Simulation summary

r2SCAN predicts that a stack of monoclinic HfO2(001) between Ti3AlC(001) electrodes (interface-2) (remark: one small model of the interface) has an areal number density of Al-Hf interface bonds (electrode to oxide) of 2.3 per nm², a mean Al–Hf bond distance between electrode and oxide of 3.01 Å, an areal number density of Al-O interface bonds (electrode to oxide) of 3.0 per nm², a mean Al–O bond distance between electrode and oxide of 1.90 Å, an areal number density of Ti-Hf interface bonds (electrode to oxide) of 0.8 per nm² and a mean Ti–Hf bond distance between electrode and oxide of 3.27 Å.